DFT results

1. rhombohedral Sr$_2$Ag$_{12}$Ga$_5$ (R$\bar{3}$m): DFT-r2SCAN computed bandgap 0.00 eV
2. tetragonal Fr$_2$EuCl$_4$ (I4/mmm): DFT-HSE06 computed bandgap 2.61 eV